With transition-state theory on optB88-vdW//r2SCAN+rVV10, we obtain for bis(tert-butylimido)bis(dimethylamido)molybdenum adsorbed on a full inhibitor layer of acetic acid (bound by AcOH + OH* → C2H3O2* + H2O; 3.4 per nm²), less one molecule per cell, on amorphous SiO2 with 4.1 OH per nm² (1.45 nm² cell, gas at 10 Pa) (remark: not checked against measurements; one patch of a glass that a learned potential made; the slab has a lower form; with estimated vibrations) a log₁₀ of the equilibrium fractional surface coverage of the undissociated molecule at 250 °C, reactions excluded of -4.2.